## TaNb3As2P2 in C2, substitutional Se impurity at the P site (SeP), 25% Se doping
PBEsol results
electronic density of states near the Fermi level (within about 0.4 eV): 0.303 states/eV per atom

## HfFeP(100) surface in Pnma, t_film = 9.3 Å
HSE06 results
work function φ: 4.80 eV

## Zr2AgAl2(100) surface in P4/mbm, t_film = 16.6 Å
vdW-DF3-opt2 results
remark: doubtful: it includes the strain energy of another functional's geometry
specific surface energy: 1.99 J m-2

## SrRh4Si3 in P4/mmm
mBEEF results
electronic density of states near the Fermi level (within about 0.4 eV): 0.357 states/eV per atom

## HfTiSnS6 in P3m1, neutral vacant S site (VS) (site 1 of 6), simulation box of 36 atoms
HSE06+D3(BJ) results
theoretical E_LUMO − E_HOMO: 0.117 eV

## SrYCuS3 in Cmcm, neutral vacant Y site (VY), simulation box of 36 atoms
HSE06 results
theoretical largest energy gap near the Fermi level: 2.153 eV
theoretical E_LUMO − E_HOMO: 0.000 eV

## In2Al4As3Sb3 in P3m1, neutral Al antisite on the Sb site (AlSb) (site 2 of 3), 48-atom supercell, referenced to the pure elements
LDA results
remark: doubtful: it includes the strain energy of another functional's geometry
E_form: 2.10 eV

## SnHg3Se4 in Pmn21, (110) surface, 11.4 Å film
SCAN+rVV10 results
electron affinity: 3.85 eV

## Zr2CrZn(110) surface in P4/mmm, t_film = 11.5 Å
r²SCAN results
magnetic moment: 0.45 Bohr magnetons per atom

## NdPt in Cmcm
PBEsol+U results
magnetic moment: 1.58 Bohr magnetons per atom

## La2Au4GaSi3 in P-4m2, substitutional Ge impurity at the Si site (GeSi) (4-fold site), sublattice concentration 1/12
HSE06 results
electronic density of states near the Fermi level (within about 0.4 eV): 0.284 states/eV per atom

## Cu6InSn(11-20) surface in P-6m2, t_film = 8.1 Å
r²SCAN results
remark: doubtful
work function φ: 4.34 eV

## Ca2MnO3 in P-3m1
PBEsol results
highest spin moment of any atom: 4.424 μB

## Ca3InO in Pm-3m
HSE06 results
electronic density of states near the Fermi level (within about 0.4 eV): 0.445 states/eV per atom

## CaTiF6(001) surface in Fm-3m, t_film = 8.2 Å
HSE06 results
theoretical VBM–CBM gap: 7.11 eV

## LiAuS2 in C2/m
BEEF-vdW results
atomic volume: 19.7 Å3/atom

## MgIn5Se8 in I-4m2, neutral vacant Se site (VSe) (next to 3 In and 1 Mg), 28-atom supercell, referenced to the pure elements
r²SCAN results
E_form: 2.89 eV

## Co3PtCu5 in Fmm2
MACE-MPA-0 (machine-learned potential) results
atomic volume: 12.1 Å3/atom

## ramsdellite-type TiO2, substitutional Na impurity at the Ti site (NaTi), sublattice concentration 1/8
r²SCAN results
theoretical E_LUMO − E_HOMO: 0.694 eV

## In2Al3N5 in C2, neutral vacant N site (VN) (next to 3 Al and 1 In), 30-atom supercell, referenced to the pure elements
r2SCAN+SOC results
remark: doubtful: it includes the strain energy of another functional's geometry
E_form: 4.79 eV

## La2AsSe in I41/amd, Sn substituting for As, 1 in 8
r²SCAN results
substitution energy E_sub: 2.06 eV

## Ta2AlC MAX phase in P63/mmc, substitutional Mg impurity at the Al site (MgAl), sublattice concentration 1/8
r²SCAN results
substitution energy E_sub: 0.89 eV

## fergusonite GdNbO4
MGGAC results
highest spin moment of any atom: 6.789 μB

## perovskite KVF3 in Pm-3m
HSE06 results
remark: not the ground state
theoretical largest energy gap near the Fermi level: 3.067 eV
theoretical E_LUMO − E_HOMO: 3.067 eV
highest spin moment of any atom: 2.430 μB

## MgLaNi2As2 in P-3m1, (10-10) surface, 10.7 Å film
HSE06 results
electronic density of states near the Fermi level (within about 0.2 eV): 0.350 states/eV per atom

## GaAl3SbPAs2 in Amm2
LC-ωPBE results
isotropic shear modulus μ (Hill approximation): 49.41 GPa
Young's modulus E in the Hill approximation: 124.5 GPa
highest zone-center phonon frequency of the computed cell: 426.2 cm^-1
ΔH_mix relative to GaAl3P2As2 (Amm2) and GaAl3Sb2As2 (Amm2): 11.63 meV atom⁻¹
Hill-averaged Poisson ratio: 0.260
Vickers hardness predicted by an empirical model: 7.461 GPa

## ZnTiN2 in Pna21, (010) surface, 9.7 Å film
PET-OMAD-S (machine-learned potential) results
specific surface energy: 1.74 J m-2

## WRuO4(010) surface in Cmmm, t_film = 10.3 Å
r2SCAN+rVV10 results
electronic density of states near the Fermi level (within about 0.2 eV): 0.417 states/eV per atom

## Hf5In in P4/mmm
r2SCAN-L results
electronic density of states near the Fermi level (within about 0.2 eV): 1.087 states/eV per atom

## rock-salt GaTe in Fm-3m
LDA results
electronic density of states near the Fermi level (within about 0.4 eV): 0.394 states/eV per atom

## KClF2 in R-3m, substitutional Se impurity at the Cl site (SeCl), sublattice concentration 1/8
r²SCAN results
lattice parameter a: 4.313 angstrom
c: 16.99 angstrom
doped-site bond distance d_avg, averaged over the 2 nearest neighbours: 1.976 angstrom
relative change in volume per atom: -0.224 %

## HfPt7 in Fmmm
r²SCAN results
atomic volume: 15.7 Å3/atom